Calculated properties

LaNiGe [P63/mmc] was studied in PBEsol (remark: without LO-TO splitting), where its highest optical phonon frequency at Γ equals 242 cm^-1.
Within SevenNet-0 (machine-learned potential), MgSnP [#129] (remark: without LO-TO splitting) is found to have a highest optical phonon frequency at Γ of 331 cm^-1.
Within PBEsol, Cs3AgF4 [#71] (remark: without LO-TO splitting) is found to have a highest optical phonon frequency at Γ of 303 cm^-1.
Within PET-MAD-S 1.6 (machine-learned potential), Hf4ZnInC2 [#187] (remark: without LO-TO splitting) is found to have a highest optical phonon frequency at Γ of 579 cm^-1.
TiW2Mn [F-43m] was studied in MACE-MPA-0 (machine-learned potential) (remark: without LO-TO splitting), where its highest optical phonon frequency at Γ equals 271 cm^-1.
RbLi2F3 [I4/mmm] was studied in WC (remark: without LO-TO splitting), where its highest optical phonon frequency at Γ equals 475 cm^-1.
NbGa [#141] was studied in PBEsol (remark: without LO-TO splitting), where its highest optical phonon frequency at Γ equals 303 cm^-1.
Ca2Ir2Ni [#71] was studied in PET-OMat-S (machine-learned potential) (remark: without LO-TO splitting), where its highest optical phonon frequency at Γ equals 237 cm^-1.
Within rVV10, Bi2STeI2 [#6] (remark: without LO-TO splitting) is found to have a highest optical phonon frequency at Γ of 216 cm^-1.
Sn3ZnO4 [#38] was studied in SevenNet-0+D3(BJ) (machine-learned potential) (remark: doubtful: it relaxed to a cell whose proportions differ from the given one's by over 8%; without LO-TO splitting), where its highest optical phonon frequency at Γ equals 449 cm^-1.
Within r2SCAN, Fe3Pt2Ni5 [#123] (remark: without LO-TO splitting) is found to have a highest optical phonon frequency at Γ of 283 cm^-1.
MgCd2STe2 [#8] was studied in PET-MAD-S 1.6 (machine-learned potential) (remark: without LO-TO splitting), where its highest optical phonon frequency at Γ equals 330 cm^-1.
Within PBEsol, MnAl5 [#189] (remark: without LO-TO splitting) is found to have a highest optical phonon frequency at Γ of 420 cm^-1.
Zr3NbN3 [#63] was studied in PBEsol (remark: without LO-TO splitting), where its highest optical phonon frequency at Γ equals 568 cm^-1.
MgZn6Ga2 [#71] was studied in PBEsol (remark: without LO-TO splitting), where its highest optical phonon frequency at Γ equals 232 cm^-1.
Within PBEsol, RuRh2Co [#123] (remark: without LO-TO splitting) is found to have a highest optical phonon frequency at Γ of 255 cm^-1.
Sc5As4Se [#87] was studied in PBEsol (remark: without LO-TO splitting), where its highest optical phonon frequency at Γ equals 258 cm^-1.
Al2B2P3As [#156] was studied in PET-MAD-S 1.6 (machine-learned potential) (remark: without LO-TO splitting), where its highest optical phonon frequency at Γ equals 731 cm^-1.
ZrPtZnIn [#216] was studied in SevenNet-l3i5 (machine-learned potential) (remark: without LO-TO splitting), where its highest optical phonon frequency at Γ equals 139 cm^-1.
Ti2MoC3 [#62] was studied in PBEsol (remark: without LO-TO splitting), where its highest optical phonon frequency at Γ equals 694 cm^-1.
Au3In4Sn2 [#119] was studied in PET-OMat-S (machine-learned potential) (remark: without LO-TO splitting), where its highest optical phonon frequency at Γ equals 129 cm^-1.
Within PET-OMAD-S (machine-learned potential), Nb8In [I4/mmm] (remark: without LO-TO splitting) is found to have a highest optical phonon frequency at Γ of 197 cm^-1.
YTi2Rh2 [#139] was studied in PBEsol (remark: without LO-TO splitting), where its highest optical phonon frequency at Γ equals 288 cm^-1.
Within SevenNet-l3i5 (machine-learned potential), Co2ZnSi [#123] (remark: without LO-TO splitting) is found to have a highest optical phonon frequency at Γ of 381 cm^-1.
Ba5Mg4In4 [#12] was studied in PET-OMAD-S (machine-learned potential) (remark: without LO-TO splitting), where its highest optical phonon frequency at Γ equals 207 cm^-1.
SrAc2S2H4 [#139] was studied in PET-MAD-S 1.6+D3(BJ) (machine-learned potential) (remark: without LO-TO splitting), where its highest optical phonon frequency at Γ equals 1052 cm^-1.
Rb3As2 [C2/c] was studied in MACE-MPA-0 (machine-learned potential) (remark: without LO-TO splitting), where its highest optical phonon frequency at Γ equals 246 cm^-1.
Within PBEsol, LaIrRhAs2 [P4/nmm] (remark: without LO-TO splitting) is found to have a highest optical phonon frequency at Γ of 266 cm^-1.
Within PBEsol, Y6PSe3S2 [#12] (remark: without LO-TO splitting) is found to have a highest optical phonon frequency at Γ of 339 cm^-1.
Y5SnS4 [#87] was studied in MACE-MPA-0 (machine-learned potential) (remark: without LO-TO splitting), where its highest optical phonon frequency at Γ equals 256 cm^-1.
Sr2PtNiO6 [#148] was studied in PET-OMAD-S (machine-learned potential) (remark: without LO-TO splitting), where its highest optical phonon frequency at Γ equals 584 cm^-1.
Within PBEsol, MgRh5Zn4 [#123] (remark: without LO-TO splitting) is found to have a highest optical phonon frequency at Γ of 310 cm^-1.